Computed values

[SevenNet-0 (machine-learned potential)] Zr2TiN3 (P-3m1, No. 164), Ta atom occupying a Zr lattice site, 1 in 8: energy of substitution = 1.18 eV
[rev-vdW-DF2] iron(II) iodide (FeI2) (P-3m1, No. 164), neutral Fe vacancy defect, 24-atom cell: density of states within about 0.4 eV of the Fermi energy = 1.093 states/eV per atom, spin polarisation in the vicinity of the Fermi level = -19.06 %, net spin magnetization integrated over the cell = 3.19 μB, largest on-site spin moment = 3.419 μB
[SevenNet-l3i5 (machine-learned potential)] sodium bismuth sulfide (NaBiS2) (R-3m, No. 166), neutral Na-on-Bi antisite, 28-atom cell, from the pure elements: E_form = -0.07 eV
[r2SCAN] hafnium carbide (HfC), thin film exposing the (001) face, about 12 Å thick, with Nb for the outermost Hf: density of states within about 0.2 eV of the Fermi energy = 0.162 states/eV per atom
[r2SCAN] CdZnO2 (P3m1, No. 156), P atom occupying an O lattice site (next to 4 Zn), 1 in 16: theoretical occupied-unoccupied gap = 0.000 eV
[r2SCAN+rVV10] SnBiSbTe4 (R3m, No. 160) (remark: doubtful: it includes the strain energy of another functional's geometry): formation energy = -0.22 eV atom⁻¹
[r2SCAN] Sn3SeTe2 (P-3m1), (10-10) surface, 3.8 Å film: workfunction = 4.40 eV
[LDA] MoGeSi (100) (Pmn21, No. 31), 5.1 Å film: workfunction = 4.64 eV
[PET-OMAD-S+D3(BJ) (machine-learned potential)] PbSnBr6 (R3, No. 146): cell volume per atom = 31.2 Å^3/atom
[PBEsol] Ge5Si7 (Cm, No. 8), Al atom occupying a Si lattice site (site 2 of 7), 7.14% Al: theoretical max. energy gap near E_F = 0.272 eV, theoretical occupied-unoccupied gap = 0.000 eV
[PBE] Sr3Zr2RuO9 (P-3m1): density of states within about 0.4 eV of the Fermi energy = 0.199 states/eV per atom, spin polarisation in the vicinity of the Fermi level = -75.16 %, largest on-site spin moment = 1.407 μB
[PBEsol] TiNbSi4 (Amm2, No. 38): formation energy = -0.59 eV atom⁻¹
[r2SCAN] TaSe2, V substituting for Ta in a sheet, 1 in 12: density of states within about 0.4 eV of the Fermi energy = 0.436 states/eV per atom, spin polarisation in the vicinity of the Fermi level = -1.51 %, net spin magnetization integrated over the cell = 2.879 μB, largest on-site spin moment = 2.047 μB
[r2SCAN+D3(BJ)] 2H-tungsten disulfide, freestanding sheet, 3 layers: average nearest-neighbour interatomic distance = 2.406 angstrom, thickness between the outermost atoms = 15.57 angstrom, mean interlayer d-spacing = 6.223 angstrom
[PBE] Heusler LiAg2Sn (110) (Fm-3m, No. 225), 4.6 Å film: density of states within about 0.2 eV of the Fermi energy = 0.343 states/eV per atom
[PBEsol] TaSiAs (P4/nmm), Mn substituting for Ta, 1 in 8: density of states within about 0.4 eV of the Fermi energy = 0.274 states/eV per atom, spin polarisation in the vicinity of the Fermi level = 4.82 %, net spin magnetization integrated over the cell = 2.179 μB, largest on-site spin moment = 2.108 μB
[PBE+D3(BJ)] In2SeS (P-3m1, No. 164), freestanding sheet, 2 layers: conduction band minimum below the vacuum level = 4.50 eV
[PET-OMAD-S (machine-learned potential)] IrNiSi2 (Pmn21, No. 31): cell volume per atom = 13.1 Å^3/atom
[PET-OMat-S (machine-learned potential)] zincblende SiGe: Debye temperature from elastic constants = 439.2 K
[PBEsol] In6GaP2As5 (Cm, No. 8), neutral In vacancy defect (site 4 of 6), 42-atom cell: average displacement of first-nearest-neighbor atoms away from the defect site = -0.289 angstrom, maximum displacement of a host atom from its unrelaxed position = 0.576 angstrom
[HSE06@PBE] zinc selenide (ZnSe): theoretical VBM–CBM gap = 2.12 eV; vs experimental value: band gap = 2.67 eV (zincblende)
[r2SCAN] TaTiSi2, thin film exposing the (010) face, about 10 Å thick (on the ordered crystal's own axes), with Nb for the outermost Ta: workfunction = 4.06 eV
[optB88-vdW] HfTiSSe3 (P3m1, No. 156), Sb atom occupying a Se lattice site (site 3 of 3), 1 in 12 (remark: doubtful: it includes the strain energy of another functional's geometry): energy of substitution = 1.98 eV
[r2SCAN] GaAlPSb (11-20) (P3m1, No. 156), 4.1 Å film: theoretical VBM–CBM gap = 1.84 eV
[SevenNet-l3i5 (machine-learned potential)] monoclinic zirconia, neutral O vacancy defect (3-fold site), 24-atom cell, O-rich: E_form = 6.36 eV
[PBE+D3] normal spinel zinc orthostannate, neutral Sn vacancy defect, 28-atom cell: theoretical occupied-unoccupied gap = 0.000 eV
[PBE] WCr2P3 (P-6m2), (11-20) surface, 9.3 Å film (remark: doubtful): workfunction = 4.70 eV
[LDA] HfTaCN (R3m, No. 160), neutral interstitial H, 28-atom cell, from the pure elements: E_form = 1.54 eV
[PBE] B6N5P (Cm, No. 8), C atom occupying a N lattice site (site 3 of 5), 1 in 15: length of lattice vector a = 10.07 angstrom, b-axis length = 2.628 angstrom, c-axis lattice parameter = 6.513 angstrom, doped-site bond distance d_avg, averaged over the 4 nearest neighbours = 1.597 angstrom, volume change per atom = 0.211 %
[PBEsol] thenardite-type silver sulfate: formation energy = -0.91 eV atom⁻¹; vs experimental value: formation enthalpy = -170.5 kcal/mol, or -1.0562 eV/atom (II, 298 K)
[MACE-MPA-0 (machine-learned potential)] Fe5PtNi4 (Pmmm, No. 47): VRH shear modulus G = 83.08 GPa, isotropic Young's modulus in the Voigt–Reuss–Hill (VRH) scheme = 216.6 GPa, Poisson's ratio (Voigt–Reuss–Hill average) = 0.304, speed of sound (longitudinal, polycrystalline) = 5.482 km s⁻¹, speed of sound (shear waves, polycrystal) = 2.910 km s⁻¹, Debye temperature from elastic constants = 422.9 K
[rev-vdW-DF2] ZrSn2S6 (C2/m), sheet, 1 layer: conduction band minimum below the vacuum level = 5.92 eV